Simulation summary

compound  case  method  remark  result
clean W(110) surface  reaction [C3H4F3S]* + Hf(NMe2)4 → NMe2* + [C3H4F3S]Hf(NMe2)3 (Hf(NMe2)4 = tetrakis(dimethylamido)hafnium) at a full inhibitor layer of CF3C2H4SH (bound by CF3C2H4SH → C3H4SF3* + ½ H2; 6.1 per nm²), 1.48 nm² periodic slab, gas held at 10 Pa  transition-state theory on r²SCAN+rVV10  not checked against measurements; an inhibitor lifts off the surface, over an unknown barrier; from a constrained structure, not a true saddle; the final products' energy is unknown; with estimated vibrations  log10 of the net rate per site in s⁻¹, ignoring competing reactions (150 °C) -116.8; log10 of the net rate per site in s⁻¹, ignoring competing reactions (250 °C) -95.8; log10 of the net rate per site in s⁻¹, ignoring competing reactions (350 °C) -81.5
a-SiO<sub>2</sub> slab with 4.1 surface OH per nm²  reaction O-H* + AlHMe2 → O-AlHMe* + CH4 (AlHMe2 = hydridodimethylaluminium) at a full inhibitor layer of (dimethylamino)trimethylsilane (bound by SiMe3(NMe2) + H* → SiC3H9* + C2H7N; 2.8 per nm²), less one molecule per cell,, 1.45 nm² periodic slab, gas held at 10 Pa  transition-state theory on HSE06-D3(BJ)//r²SCAN+rVV10  not checked against measurements; one patch of a glass that a learned potential made; the slab has a lower form; with estimated vibrations  Arrhenius activation energy of the reaction from the adsorbed state (250 °C) 0.71 eV; log10 of the rate constant of the reaction from the adsorbed state in s⁻¹ (250 °C) 6.4; log10 of the reverse rate constant in s⁻¹ (250 °C) -10.7; Arrhenius activation energy of desorption of the gaseous product (250 °C) 0.11 eV; log10 of the rate constant of desorption of the gaseous product in s⁻¹ (250 °C) 11.9; log10 of the reaction probability per collision (250 °C) -3.6
OH- and H-passivated Si(100)-(2×1) with one of each on every dimer and the OH groups lined up on a single side of the row  reaction O-H* + MoCl5 → O-MoCl4* + HCl at a full inhibitor layer of (dimethylamino)trimethylsilane (bound by SiMe3(NMe2) + H* → SiC3H9* + C2H7N; 3.4 per nm²), less one molecule per cell,, 1.18 nm² periodic slab, gas held at 10 Pa  transition-state theory on r²SCAN+rVV10  not checked against measurements; an electron may have moved between the precursor and the surface; its electronic state is in doubt; with estimated vibrations  log10 of the net rate per site in s⁻¹, ignoring competing reactions (250 °C) -4.0; log10 of the net rate per site in s⁻¹, ignoring competing reactions (400 °C) -3.4; log10 of the net rate per site in s⁻¹, ignoring competing reactions (550 °C) -3.0
a-HfO<sub>2</sub> slab with 6.7 surface OH per nm²  reaction Hf(NMe2)4 → HfC8H24N4(H)* (in which the surface's O-H bond parts, with what it took from the surface in brackets; Hf(NMe2)4 = tetrakis(dimethylamido)hafnium) at a full inhibitor layer of phenylphosphonic acid (bound by PhPO3H2 + OH* → PC6H5O3* + H* + H2O; 3.3 per nm²), less one molecule per cell,, 1.19 nm² periodic slab, gas held at 10 Pa  transition-state theory on r²SCAN+rVV10  not checked against measurements; from a constrained structure, not a true saddle; one patch of a glass that a learned potential made; the top may be a constrained point on the way into the layer; with estimated vibrations  log10 of the prefactor of the reaction from the adsorbed state in s⁻¹ (250 °C) 7.5; log10 of the rate constant of the reaction from the adsorbed state in s⁻¹ (250 °C) 3.3
clean Ru(0001) surface  reaction Ru(EtCp)2 → C14H17Ru* + H* (by C-H scission; Ru(EtCp)2 = bis(ethylcyclopentadienyl)ruthenium) at a full inhibitor layer of pinacolborane (bound by HBpin → BC6H12O2* + ½ H2; 2.5 per nm²), less one molecule per cell,, 1.57 nm² of surface per supercell  r²SCAN+rVV10  not checked against measurements; a spectator ligand has slipped on or left its metal  reaction energy (from the separated reactants to the adsorbed products) -1.09 eV
hexagonal La<sub>2</sub>O<sub>3</sub>(0001) surface with a hydroxyl density of 10.0 OH/nm²  tricarbonyl(trimethylenemethane)ruthenium adsorbed on a full inhibitor layer of butanethiol (bound by BuSH + OH* → C4H9S* + H2O; 5.8 per nm²), 1.20 nm² periodic slab, gas held at 10 Pa  transition-state theory on ωB97M-V//r²SCAN+rVV10  not checked against measurements; the slab has a lower form; the surface has many forms, and lower ones may exist; with estimated vibrations  log10 of the equilibrium fractional coverage by the intact molecule, ignoring reactions (250 °C) -10.4
clean Cu(111) surface  reaction [C7H8N]* + HfCl4 → Cl* + [C7H8N]HfCl3 at a full inhibitor layer of p-toluidine (bound by toluidine → C7H8N* + ½ H2; 4.0 per nm²), less one molecule per cell,, 1.48 nm² periodic slab, gas held at 10 Pa  transition-state theory on optB88-vdW//r²SCAN+rVV10  not checked against measurements; from a constrained structure, not a true saddle; the products lie above the transition state; the top may be a constrained point on the way into the layer; with estimated vibrations  Arrhenius activation energy of the reaction from the adsorbed state (250 °C) 0.70 eV; log10 of the rate constant of the reaction from the adsorbed state in s⁻¹ (250 °C) 6.4; log10 of the reaction probability per collision (250 °C) -5.0
wurtzite CoO(0001) with 5.7 bridging OH per nm² (a model of cobalt's native oxide)  reaction Ru(EtCp)2 → C14H17Ru* + H* (by C-H scission, and then H2O leaves to the gas; Ru(EtCp)2 = bis(ethylcyclopentadienyl)ruthenium) at a full inhibitor layer of (dimethylamino)trimethylsilane (bound by SiMe3(NMe2) + H* → SiC3H9* + C2H7N; 2.8 per nm²), 1.40 nm² cell, gas at 10 Pa  transition-state theory on HSE06-D3(BJ)//r²SCAN+rVV10  not checked against measurements; from a constrained structure, not a true saddle; the highest top is that of the by-product's leaving; the true top may be higher; with estimated vibrations  Arrhenius activation energy of the reaction from the adsorbed state (250 °C) 2.96 eV; log10 of the rate constant of the reaction from the adsorbed state in s⁻¹ (250 °C) -15.4; log10 of the reaction probability per collision (250 °C) -28.4
clean Co(0001) surface  reaction MoCl5 → MoCl5* (between the inhibitors) at a full inhibitor layer of butanal (bound by butanal → C4H7O* + ½ H2; 6.1 per nm²), less one molecule per cell,, 1.47 nm² periodic slab, gas held at 10 Pa  transition-state theory on rev-vdW-DF2//r²SCAN+rVV10  not checked against measurements; from a constrained structure, not a true saddle; the inhibitors move aside, over an unknown barrier; the reference layer relaxed to a lower form; the top may be a constrained point on the way into the layer; with estimated vibrations  log10 of the reverse rate constant in s⁻¹ (400 °C) 9.6
TiN(111), with a full layer of NH in the places of the next N  reaction MoF6 → MoF5* + F*, 0.93 nm² cell  r²SCAN+rVV10  this method missed its lab check on barriers; a structure isn't fully relaxed; crowded by its periodic images; the adsorbed molecule is an ion  activation barrier (from the adsorbed state) 1.12 eV
amorphous WO<sub>3</sub> slab with a surface OH density of 4.1 per nm², modeling the native oxide on tungsten  MoO2Cl2 adsorbed on a full inhibitor layer of trimethoxy(propyl)silane (bound by Si(nPr)(OMe)3 + H* → SiC5H13O2* + CH4O; 2.0 per nm²), less one molecule per cell,, 1.46 nm² of surface per supercell  ωB97M-V//r²SCAN+rVV10  not checked against measurements; one patch of a glass that a learned potential made  molecular adsorption energy (negative if bound) -0.65 eV
F-terminated amorphous Al<sub>2</sub>O<sub>3</sub> (7.2 F nm⁻²)  reaction F* + Hf(MeCp)2Me(OMe) → OMe* + Hf(MeCp)2MeF (Hf(MeCp)2Me(OMe) = methoxo(methyl)bis(methylcyclopentadienyl)hafnium), 2.22 nm² periodic slab, gas held at 10 Pa  transition-state theory on HSE06-D3(BJ)//r²SCAN+rVV10  r2SCAN+rVV10 missed its lab check on sticking probabilities; a higher saddle may lie on the way; one patch of a glass that a learned potential made; the slab has a lower form  log10 of the net rate per site in s⁻¹, ignoring competing reactions (150 °C) -4.4; log10 of the net rate per site in s⁻¹, ignoring competing reactions (250 °C) 0.0; log10 of the net rate per site in s⁻¹, ignoring competing reactions (350 °C) 2.2; log10 of the net rate per site in s⁻¹, ignoring competing reactions (450 °C) 2.1